DFT results

Task: estimate the PBE+D3(BJ) result for a freestanding sheet of SnTiS₂Se₂ (Pm) (1 ML) (remark: doubtful).
Answer: work function Φ 5.90 eV

Task: estimate the DFT-LDA result for the (112̄0) face of In₂PAs (R3̄m) (3.9 Å thick film).
Answer: work function Φ 4.74 eV